DFT results

| Compound | Space group | System | Theory | Remark | Calculated smallest valence-to-conduction band gap at the same k-point [eV] |
|---|---|---|---|---|---|
| AlSc$_2$N$_3$ | Pmmm | - | MGGAC | - | 1.072 |
| Mg$_3$BN$_3$ | P4/mmm | (001)-plane biaxial strain: +1.5% | vdW-DF-cx | doubtful: the gap is so narrow that the bands may be crossed or inverted | 0.273 |